DFT results

rhombohedral Ca2Pt3Cu [R-3m, no. 166], Co dopant on a Cu site (Co_Cu), on 1 of 4 sublattice sites by PET-OMat-S (machine-learned potential) -> substitution energy 0.5 eV